{"formula": "Cd-doped GaAlAs₂ (P-4m2, 3.12% of Ga sites substituted, 3.4×10²⁰ cm⁻³)", "case": "ordered alloy, periodic dopants in charge state q = 0, undoped lattice parameters from r2SCAN, w/o SOC", "xc": "LAK on r2SCAN geometries", "remark": "not checked against measurements", "position of the Γ conduction-band minimum relative to E_c before doping [eV]": 0.144, "doping-induced shift of the Γ valley relative to the conduction band edge [eV]": 0.000, "undoped-host energy of the Γ–M conduction valley 0.94 of the way from Γ toward M, measured from the CBM [eV]": 0.248, "shift on doping of the conduction valley located 0.94 of the way from Γ to M relative to the conduction band minimum [eV]": -0.010}
{"formula": "Ge (Fd-3m) doped with 1.56 at.% substitutional Zn (6.8×10²⁰ cm⁻³)", "case": "neutral dopants in a periodic supercell, undoped r2SCAN lattice parameters, without SOC, CBM taken at L", "xc": "r2SCAN", "remark": "not checked against measurements", "position of the Γ conduction-band minimum relative to E_c before doping [eV]": -0.061, "doping-induced shift of the Γ valley relative to the conduction band edge [eV]": 0.028, "energy of the Δ valley (0.81 of the way from Γ to X) above the conduction band minimum in the undoped host [eV]": 0.346, "Δ(E_valley − E_c), doped minus undoped, for the CB valley at 0.81 of Γ→X [eV]": -0.010}
{"formula": "diamond-cubic Ge (Fd-3m) with 3.12% of its atoms replaced by Zn (1.4×10²¹ cm⁻³)", "case": "neutral dopants in a periodic supercell, undoped r2SCAN lattice parameters, without SOC, CBM taken at L", "xc": "TASK on r2SCAN geometries", "remark": "not checked against measurements", "position of the Γ conduction-band minimum relative to E_c before doping [eV]": -0.077, "doping-induced shift of the Γ valley relative to the conduction band edge [eV]": 0.045, "energy of the Δ valley (0.81 of the way from Γ to X) above the conduction band minimum in the undoped host [eV]": 0.439, "Δ(E_valley − E_c), doped minus undoped, for the CB valley at 0.81 of Γ→X [eV]": -0.038}
{"formula": "Cd-doped GaAlAs₂ (P-4m2, 6.25% of Ga sites substituted, 6.8×10²⁰ cm⁻³)", "case": "ordered alloy, periodic dopants in charge state q = 0, undoped lattice parameters from r2SCAN, w/o SOC", "xc": "r2SCAN", "remark": "not checked against measurements", "position of the Γ conduction-band minimum relative to E_c before doping [eV]": 0.074, "doping-induced shift of the Γ valley relative to the conduction band edge [eV]": 0.034, "undoped-host energy of the Γ–M conduction valley 0.94 of the way from Γ toward M, measured from the CBM [eV]": 0.304, "shift on doping of the conduction valley located 0.94 of the way from Γ to M relative to the conduction band minimum [eV]": -0.003}